At the DFT-PBEsol level, nickel substituting for palladium (NiPd) (site 2 of 3) in Hf-Rh-Pd compound Hf₄RhPd₃ (space group Pm, #6) (on 1 of 12 sublattice sites) shows a substitution energy of 0.48 eV.
At the HSE06+D3 level, an atomically thin sheet of GeSSe₃Sn (space group P2₁/m, #11) (1-layer slab) shows a computed Eg^dir of 1.136 eV.